Within r2SCAN on HSE06 geometries, mercury on the gallium site (Hg_Ga) in IGZO (InGaZnO₄) (P2/m) (Ga and Zn ordered in rows, charge 0, spin 1/2, about Cs symmetry, nucleus: O with 2 Zn at 1.94 Å, 1 Ga at 2.02 Å and 1 Hg at 2.20 Å, 2.72 Å from the atom with the most spin) is found to have a ¹⁷O quadrupolar coupling constant CQ of -2.67 MHz and a Voronoi spin population of the atom of 0.124 electrons.